Calculated properties

According to r²SCAN on HSE06 geometries, substitutional C on the O site (CO) in baddeleyite (ZrO2) (charge -1, spin 1/2, on the O site with 4 Zr at a mean 2.21 Å, about C1 symmetry, nucleus: Zr with 6 O at 2.07 to 2.32 Å and 1 C at 2.19 Å, 2.19 Å from the atom with the most spin) (remark: this charge is never the stable one; the isotropic part lacks core polarization; in a test radical the isotropic part was over 25% off the all-electron value) has an axial ⁹¹Zr hyperfine coupling b (A∥ = a + 2b) of -7.44 MHz.